DFT results

r2SCAN+rVV10 run on TiSn₃O₅ (P2₁/c) finished: formation energy = -2.04 eV per atom
r2SCAN+rVV10 run on Au₄MoTe₄ (P-1) finished: formation energy = -0.04 eV per atom
r²SCAN run on DyMn8Si (Cmcm) finished: formation energy = -0.17 eV per atom
r²SCAN run on AlOF (Pmn2₁) finished: formation energy = -3.47 eV per atom
r²SCAN run on InRhTiO₅ (R3m) finished: formation energy = -1.86 eV per atom
r2SCAN+rVV10 run on BeGeW₂Te₆ (P-1) finished: formation energy = -0.14 eV per atom
r2SCAN+rVV10 run on AuNbS2 (R-3m), no spin finished: formation energy = -0.83 eV per atom
r²SCAN run on ordered Sc₀.₅Ga₀.₅N (Pmn2₁) finished: formation energy = -1.39 eV per atom
r²SCAN run on Ba2Sn2Te (R-3m) finished: formation energy = -1.25 eV per atom
r²SCAN run on AuSn₅Ge (P6₃/mmc) finished: formation energy = 0.26 eV per atom
r2SCAN+rVV10 run on V3PdSb3 (C2) finished: formation energy = -0.21 eV per atom
r2SCAN+U run on MnScO₃ (Cc) finished: formation energy = -2.93 eV per atom
r2SCAN+rVV10 run on Mn2Sc2Se5 (I4/mmm) finished: formation energy = -1.26 eV per atom
r²SCAN run on KSc3In3(NO2)F20 (P-1) finished: formation energy = -3.09 eV per atom
r²SCAN run on MgTaO₃ (P-1) finished: formation energy = -2.89 eV per atom
r2SCAN+U run on MnWO₄ (I4₁md) finished: formation energy = -2.16 eV per atom [lab value: MnWO4 (monoclinic, P2/c): formation enthalpy -1305 kJ/mol, or -2.254 eV/atom (298 K)]